Compound	Symmetry	System	Theory	Remark	Result	lab value
RbAgC2N2	R-3m	-	LAK	-	strong-absorption onset (α = 10 μm⁻¹) 3.905 eV; reflectivity at 589 nm 5.948 %; RI at 589 nm 1.645; extinction coefficient k at 589 nm 0.000; RI at 193 nm 1.632; extinction coefficient k at 193 nm 0.318	-
MgPbHg6Se8	Pm	on the lattice of CdPbHg6Se8	HSE	-	strong-absorption onset (α = 10 μm⁻¹) 2.111 eV; reflectivity at 589 nm 28.99 %; RI at 589 nm 3.263; extinction coefficient k at 589 nm 0.456; RI at 193 nm 2.142; extinction coefficient k at 193 nm 1.315	-
cubic lithium nitride (Li3N)	Pm-3m, no. 221	-	r²SCAN	-	strong-absorption onset (α = 10 μm⁻¹) 2.706 eV; reflectivity at 589 nm 21.08 %; RI at 589 nm 2.691; extinction coefficient k at 589 nm 0.125; RI at 193 nm 0.774; extinction coefficient k at 193 nm 1.247	Li3N (P6/mmm): refractive index 2.12 (at 589 nm, only one index listed)
Ga3SbSe2Te4	Pm	-	r2SCAN+D3(BJ)	-	strong-absorption onset (α = 10 μm⁻¹) 1.161 eV; reflectivity at 589 nm 41.80 %; RI at 589 nm 4.147; RI at 193 nm 1.468; extinction coefficient k at 193 nm 2.007	-
rhombohedral LiCa2AgCl6	R3, no. 146	at p = 1.5 GPa	r²SCAN	-	strong-absorption onset (α = 10 μm⁻¹) 5.654 eV; reflectivity at 589 nm 8.411 %; RI at 589 nm 1.817; extinction coefficient k at 589 nm 0.000; RI at 193 nm 2.177; extinction coefficient k at 193 nm 0.263	-
monoclinic ScAlTa2O8	P2, no. 3	-	HSE	-	strong-absorption onset (α = 10 μm⁻¹) 5.846 eV; reflectivity at 589 nm 13.56 %; RI at 589 nm 2.166; extinction coefficient k at 589 nm 0.000; RI at 193 nm 3.192; extinction coefficient k at 193 nm 0.828	-
BaAl2TiO6	R-3	on the lattice of BaAl2HfO6	GGA-PBEsol	-	strong-absorption onset (α = 10 μm⁻¹) 3.317 eV; reflectivity at 589 nm 13.00 %; RI at 589 nm 2.128; extinction coefficient k at 589 nm 0.000; RI at 193 nm 2.106; extinction coefficient k at 193 nm 0.922	-
Mg2Pb2S2TeSe	Pm	-	HSE	-	strong-absorption onset (α = 10 μm⁻¹) 2.702 eV; reflectivity at 589 nm 22.78 %; RI at 589 nm 2.826; RI at 193 nm 1.766; extinction coefficient k at 193 nm 1.632	-
ScVCr2O6	R3	-	r²SCAN	not the ground state	strong-absorption onset (α = 10 μm⁻¹) 2.433 eV; reflectivity at 589 nm 19.97 %; RI at 589 nm 2.551; extinction coefficient k at 589 nm 0.373; RI at 193 nm 2.321; extinction coefficient k at 193 nm 1.355	-
tetragonal Ge2SiN4	I-42d, no. 122	uniaxial strain ε = -2% along [001]	r²SCAN	-	strong-absorption onset (α = 10 μm⁻¹) 5.042 eV; reflectivity at 589 nm 15.07 %; RI at 589 nm 2.269; extinction coefficient k at 589 nm 0.000; RI at 193 nm 2.796; extinction coefficient k at 193 nm 0.762	-
monoclinic In3AsS3	Cm, no. 8	-	GW (G₀W₀@r2SCAN)	-	strong-absorption onset (α = 10 μm⁻¹) 3.091 eV; reflectivity at 589 nm 21.29 %; RI at 589 nm 2.710; extinction coefficient k at 589 nm 0.090; RI at 193 nm 2.419; extinction coefficient k at 193 nm 2.006	-
orthorhombic Mg2AsN3	Cmc2_1, no. 36	sheared by +2.25% between the [100] and [001] axes	HLE17	-	strong-absorption onset (α = 10 μm⁻¹) 4.376 eV; reflectivity at 589 nm 13.18 %; RI at 589 nm 2.140; extinction coefficient k at 589 nm 0.000; RI at 193 nm 2.631; extinction coefficient k at 193 nm 0.695	-
SeO2	Pmc21	-	HSE06+D3	-	strong-absorption onset (α = 10 μm⁻¹) 5.686 eV; reflectivity at 589 nm 9.831 %; RI at 589 nm 1.914; extinction coefficient k at 589 nm 0.000; RI at 193 nm 2.406; extinction coefficient k at 193 nm 0.896	SeO2 (P42/mbc): refractive index 1.76 (at 589 nm)
tetragonal zinc tantalate (ZnTa2O6)	P4_2/mnm, no. 136	+1% (100) biaxial strain	B3PW91	-	strong-absorption onset (α = 10 μm⁻¹) 5.203 eV; reflectivity at 589 nm 13.84 %; RI at 589 nm 2.185; extinction coefficient k at 589 nm 0.000; RI at 193 nm 2.875; extinction coefficient k at 193 nm 1.403	-
orthorhombic strontium stannate (SrSnO3)	Imma, no. 74	+2% (100) biaxial strain	r²SCAN	-	strong-absorption onset (α = 10 μm⁻¹) 3.678 eV; reflectivity at 589 nm 12.18 %; RI at 589 nm 2.072; extinction coefficient k at 589 nm 0.000; RI at 193 nm 2.318; extinction coefficient k at 193 nm 0.424	-
orthorhombic PbCu3InS4	Ama2, no. 40	in the BaCu3InS4 lattice	r²SCAN	-	strong-absorption onset (α = 10 μm⁻¹) 1.749 eV; reflectivity at 589 nm 35.41 %; RI at 589 nm 3.584; extinction coefficient k at 589 nm 1.087; RI at 193 nm 1.882; extinction coefficient k at 193 nm 1.990	-
tetragonal HfV2WO10	P4, no. 75	at p = 10 GPa	HSE	-	strong-absorption onset (α = 10 μm⁻¹) 4.622 eV; RI at 589 nm 2.276; extinction coefficient k at 589 nm 0.000; RI at 193 nm 2.178	-
monoclinic Li2YAsO4	P2/m, no. 10	-	GGA-PBEsol	-	strong-absorption onset (α = 10 μm⁻¹) 3.632 eV; reflectivity at 589 nm 20.43 %; RI at 589 nm 2.649; extinction coefficient k at 589 nm 0.003; RI at 193 nm 2.041; extinction coefficient k at 193 nm 1.696	-
tetragonal CdHfF6	P4/mmm, no. 123	P4/mmm ordering, 33% unlike pairs	r²SCAN	-	strong-absorption onset (α = 10 μm⁻¹) 6.426 eV; reflectivity at 589 nm 3.038 %; RI at 589 nm 1.422; extinction coefficient k at 589 nm 0.000; RI at 193 nm 1.637; extinction coefficient k at 193 nm 0.147	-
orthorhombic ordered ZnSe0.125Te0.875	Pmm2, no. 25	sheared by +1.2% between the [100] and [001] axes	TPSSh	-	strong-absorption onset (α = 10 μm⁻¹) 3.062 eV; reflectivity at 589 nm 25.62 %; RI at 589 nm 3.049; RI at 193 nm 1.818	-
Ca4TeSF4	Cmmm	+2.4% uniaxial strain along [010]	B3PW91	-	strong-absorption onset (α = 10 μm⁻¹) 4.380 eV; reflectivity at 589 nm 11.78 %; RI at 589 nm 2.045; extinction coefficient k at 589 nm 0.000; RI at 193 nm 2.864; extinction coefficient k at 193 nm 1.570	-
monoclinic YScC3N6	Cm, no. 8	-	DD-PBE0	-	strong-absorption onset (α = 10 μm⁻¹) 4.539 eV; reflectivity at 589 nm 13.94 %; RI at 589 nm 2.192; extinction coefficient k at 589 nm 0.000; RI at 193 nm 2.396; extinction coefficient k at 193 nm 1.319	-
orthorhombic BaBi2S4	Cmcm, no. 63	-	GGA-PBEsol	-	strong-absorption onset (α = 10 μm⁻¹) 1.923 eV; reflectivity at 589 nm 43.26 %; RI at 589 nm 4.664; RI at 193 nm 1.472; extinction coefficient k at 193 nm 1.751	-
monoclinic SrN6	P2_1/m, no. 11	uniaxial strain ε = +1% along [100]	GGA-PBEsol	-	strong-absorption onset (α = 10 μm⁻¹) 4.279 eV; reflectivity at 589 nm 13.56 %; RI at 589 nm 2.166; extinction coefficient k at 589 nm 0.000; RI at 193 nm 0.555; extinction coefficient k at 193 nm 1.748	-
trigonal InAl5SbAs5	P3m1, no. 156	at p = 1 GPa	HSE	-	strong-absorption onset (α = 10 μm⁻¹) 3.237 eV; reflectivity at 589 nm 27.16 %; RI at 589 nm 3.176; extinction coefficient k at 589 nm 0.029; RI at 193 nm 1.697; extinction coefficient k at 193 nm 2.819	-
Be2Si2NAs3	C2	-	r²SCAN	-	strong-absorption onset (α = 10 μm⁻¹) 2.548 eV; reflectivity at 589 nm 32.37 %; RI at 589 nm 3.638; extinction coefficient k at 589 nm 0.091; RI at 193 nm 1.936; extinction coefficient k at 193 nm 2.691	-
BaPb2Te3	P-3m1	+1% biaxial strain in the (0001) plane	LDA	-	strong-absorption onset (α = 10 μm⁻¹) 1.734 eV; reflectivity at 589 nm 53.57 %; RI at 589 nm 5.785; extinction coefficient k at 589 nm 1.950; RI at 193 nm 1.394; extinction coefficient k at 193 nm 1.217	-
tetragonal ordered Sr0.5Ca0.5Se2	P4/nbm, no. 125	-	TASK	-	strong-absorption onset (α = 10 μm⁻¹) 2.893 eV; reflectivity at 589 nm 19.21 %; RI at 589 nm 2.560; extinction coefficient k at 589 nm 0.000; RI at 193 nm 1.891; extinction coefficient k at 193 nm 1.207	-
SrSbAsO6	P312	-	GGA-PBEsol	-	strong-absorption onset (α = 10 μm⁻¹) 4.143 eV; reflectivity at 589 nm 11.18 %; RI at 589 nm 2.005; extinction coefficient k at 589 nm 0.000; RI at 193 nm 1.938; extinction coefficient k at 193 nm 0.232	-
HRhS2	Pmn21	-	r2SCAN+D3(BJ)	-	strong-absorption onset (α = 10 μm⁻¹) 1.124 eV; reflectivity at 589 nm 31.20 %; RI at 589 nm 2.885; extinction coefficient k at 589 nm 1.296; RI at 193 nm 1.623; extinction coefficient k at 193 nm 1.155	-
hexagonal LiICl2	P6_3/mmc, no. 194	at p = 0.5 GPa	HSE	-	strong-absorption onset (α = 10 μm⁻¹) 4.369 eV; reflectivity at 589 nm 11.41 %; RI at 589 nm 2.020; extinction coefficient k at 589 nm 0.001; RI at 193 nm 0.777; extinction coefficient k at 193 nm 0.951	-
monoclinic YLuH2O2S2	Pm, no. 6	+2.4% (001) biaxial strain	SCAN	-	strong-absorption onset (α = 10 μm⁻¹) 4.012 eV; reflectivity at 589 nm 15.53 %; RI at 589 nm 2.301; extinction coefficient k at 589 nm 0.000; extinction coefficient k at 193 nm 1.294	-